First-principles data

Q: What does binary-encounter-Bethe (BEB) theory on G0W0 levels//ωB97X-D3(BJ) give for gaseous Si(nBu)Cl3 (name: butyltrichlorosilane) (remark: not checked against measurements)?
A: The electron energy at the peak of the ionization cross section is 70 eV.

Q: What does binary-encounter-Bethe (BEB) theory on G0W0 levels//ωB97X-D3(BJ) give for gaseous InEtCl (name: chloro(ethyl)indium) (remark: not checked against measurements)?
A: The electron energy at the peak of the ionization cross section is 70 eV.

Q: What does binary-encounter-Bethe (BEB) theory on G0W0 levels//ωB97X-D3(BJ) give for gaseous CH3CCl3 (name: 1,1,1-trichloroethane) (remark: not checked against measurements)?
A: The electron energy at the peak of the ionization cross section is 71 eV.

Q: What does binary-encounter-Bethe (BEB) theory on G0W0 levels//ωB97X-D3(BJ) give for gaseous Si(CF3) (name: (trifluoromethyl)silicon) (remark: not checked against measurements)?
A: The electron energy at the peak of the ionization cross section is 91 eV.